DFT results

NdGaGe2O7 (space group P21/c)
functional: r2SCAN
remark: 4f moments left out
magnetic moment: 0.00 Bohr magnetons per atom

RbKBi(BO3)(CO3) (space group R-3m)
functional: HSE06
calculated minimum direct band gap: 4.76 eV